DFT results

## Ga₂AlInO₆ (space group R3, no. 146)
HSE results
remark: doubtful: it includes the strain energy of another functional's geometry
enthalpy of mixing ΔH_mix from the R3̄ end members GaAlO₃ and GaInO₃: 29.84 meV/atom